Computed values

With GGA-PBEsol, we obtain for CaCu5 in P6/mmm, hexagonal (remark: not checked against measurements) an a-axis Drude plasma energy squared of 32.7 eV² and a ħ²ω_p² (Drude, E ∥ c) of 63.4 eV². Calculations on fluorine interstitial migration in copper dialuminide in I4/mcm, tetragonal (along the fastest direction [001], p(F2) = 1 bar, assuming a dilute solution and no compound formation) with RPBE + harmonic transition-state theory on rescaled r2SCAN geometries and vibrations (remark: not checked against measurements; beyond the dilute limit, so only a formal value) yield a log10 permeability in atoms/(m·s) at 100 °C of 49.7, a log10 permeability in atoms/(m·s) at 400 °C of 35.6 and a log10 permeability in atoms/(m·s) at 800 °C of 29.2. Calculations on the reaction AlH(CH3)2I* → AlH(CH3)I* + CH3* on Al/Sc-terminated Al3Sc(111) with r2SCAN+rVV10//rev-vdW-DF2 (remark: the same calculation in rev-vdW-DF2 missed its lab check; only an estimate, as no saddle converged; further bonds break past the saddle) yield a forward barrier Ea,fwd, referenced to the adsorbed reactant of 0.94 eV. With DD-r2SCAN, we obtain for carbon replacing oxygen (C_{O}) in m-hafnium oxide (O sublattice position coordinated by 3 Hf atoms, mean separation 2.08 Å, total spin magnetization 1 μB (charge state +5), 0 μB (charge state +4)) (remark: it has rearranged away from the named sites; one charge is never the lowest (negative U); one vibration describes it poorly; such values missed their lab check) an effective phonon energy ħΩ in charge state +5, along the +5/+4 configuration coordinate of 38 meV, a Huang-Rhys parameter for charge state +4, from the relaxed geometry of charge state +5 of 71 and an effective phonon energy ħΩ in charge state +4, along the +5/+4 configuration coordinate of 43 meV. With r2SCAN+rVV10, we obtain for initially bare Mo(110), after adsorbing 4.8 F per nm² (0.84 nm² cell) (remark: this method missed its lab check on level shifts) an electronic work function of 4.72 eV and a modification-induced work function change, ΔΦ of 0.06 eV. Calculations on the GaF2 + CH3F abstraction channel of the gas-phase GaF3 + CH3 reaction with transition-state theory with Eckart tunneling on PBE0-D3(BJ)//ωB97X-D3(BJ) yield a log10 k at 100 °C (high-pressure limit, k in cm³ molecule⁻¹ s⁻¹) of -24.9, a log10 k at 200 °C (high-pressure limit, k in cm³ molecule⁻¹ s⁻¹) of -22.2, a log10 k at 300 °C (high-pressure limit, k in cm³ molecule⁻¹ s⁻¹) of -20.4 and a log10 k at 400 °C (high-pressure limit, k in cm³ molecule⁻¹ s⁻¹) of -19.1. Calculations on a Si atom (bonded to 1 N at 1.87 Å and 3 Si at 2.35 to 2.43 Å; 1.9 Å from the defect's centre; 2.3 Å into the Si from the interface) at an N dangling bond (backed by two Si) (charge +1; 0.7 Å into the Si from the interface) in a stack of Si3N4 on Si(001) with PBEsol ΔSCF on HSE06 geometries (remark: atoms' shifts narrowly missed their lab check; one small model of the interface; the frozen core made Si's shifts 12% too large in test molecules) yield an EB(Si 2p, with defect) − EB(Si 2p, same atom without defect) of 1.32 eV, an initial-state contribution to the Si 2p core-level shift relative to the same atom without the defect of 1.37 eV and a contribution of final-state screening to the silicon 2p XPS shift compared with the same atom without the defect of -0.05 eV. With transition-state theory with Eckart tunneling on PW6B95-D3(BJ)//ωB97X-D3(BJ), we obtain for the gas-phase ligand exchange MoOF4 + SiH(CH3)3 → MoH(O)F3 + SiF(CH3)3 (remark: not checked against measurements; part of the path wasn't followed, so the barrier may be higher) a log10 k at 100 °C (high-pressure limit, k in cm³ molecule⁻¹ s⁻¹) of -22.6, a log10 k at 200 °C (high-pressure limit, k in cm³ molecule⁻¹ s⁻¹) of -20.9, a log10 k at 300 °C (high-pressure limit, k in cm³ molecule⁻¹ s⁻¹) of -19.8 and a log10 k at 400 °C (high-pressure limit, k in cm³ molecule⁻¹ s⁻¹) of -19.1. Calculations on ion-pair production in the gas phase (e + TeO2(OH) → TeO2⁺ + OH⁻ + e) with CCSD(T)//ωB97X-D3(BJ) (remark: not checked against measurements; spin-contaminated) yield a thermochemical reaction threshold ΔE(0 K) of 10.54 eV. Calculations on an O atom (bonded to 3 Zr at 2.08 to 2.22 Å; 4.0 Å into the amorphous ZrO2 from the electrode's outer plane) in a stack of amorphous ZrO2 capacitor with TiN(001) electrodes and 5.2 excess O atoms per nm² with r2SCAN meta-GGA (remark: one small model of the interface) yield a ground-state Bader charge of O of -1.32 e and an electron gain on the core-hole atom in bands within about 1 eV of the Fermi level of 0.00. With HSE06 (partly with r2SCAN force constants) + T-matrix and Boltzmann transport, we obtain for chlorine replacing phosphorus (Cl_{P}) in cubic gallium phosphide (charge state +2, free-carrier scattering neglected) (remark: the same calculation in r2SCAN missed its lab check on dopants that give free carriers; the defect's scattering is probably a little low) a κph (T = 300 K, n_def = 1 × 10¹⁷ cm⁻³) of 112 W/m-K, a lattice thermal conductivity κL (300 K, 1e18 defects/cm³) of 103 W/m-K, a κph (T = 300 K, n_def = 1 × 10¹⁹ cm⁻³) of 73.3 W/m-K, a phonon thermal conductivity at 300 K and a defect density of 1 × 10²⁰ cm⁻³ of 36.9 W/m-K and a kL (300 K, defect conc. 1e21 cm⁻³) of 15.5 W/m-K. With r2SCAN meta-GGA, we obtain for a Ga atom (bonded to 4 O; 3.46 Å from the defect) at an O vacancy (charge +2; the missing O was bonded to 1 In, 2 Ga and 1 Zn; nearest metals Ga at 1.9 Å, Ga at 2.2 Å, Zn at 2.3 Å, In at 2.7 Å and Ga at 3.0 Å) in a-InGaZnO (In:Ga:Zn = 2:3:1) (remark: not checked against measurements; a learned potential made the glass; without the cell's charged background, about 0.2 eV higher per unit of positive charge; with the core hole its sign may differ) an initial-state ΔBE(Ga 1s) vs. the Ga mean in the defect-free film of 0.11 eV and an initial-state contribution to the Ga 1s binding energy shift, referenced to the same atom with no defect present of 0.41 eV. With scalar-relativistic PBE0, we obtain for an isolated system of one neutral cobalt atom and one neutral silver atom (most stable electronic state found within the spin-unrestricted approach) (remark: unlike r2SCAN's) a net unpaired electron count at an internuclear distance of 1.4 Å of 4. With GGA-PBEsol, we obtain for the (30-31) boundary between twin-related grains of WC in the WC crystal structure (remark: not checked against measurements) a GBE (grain boundary energy) of 3.314 J m⁻². With PBE0-D3(BJ), we obtain for the gas-phase reaction WOCl4 + SiH4 → W(O)HCl3 + SiH3Cl (remark: not checked against measurements) a one-step barrier height in enthalpy at 298 K with respect to the free reactants of 74.3 kJ/mol and an entropy of activation at 298 K and 1 bar (elementary step, from separated reactants) of -136 J/(mol K). Calculations on SiH2Cl2 adsorbate on NiSi2(111), Si-terminated with rev-vdW-DF2 yield an internal Cl-Si bond length of the adsorbate of 2.06 Å and an internal Si-H bond length of the adsorbate of 1.48 Å.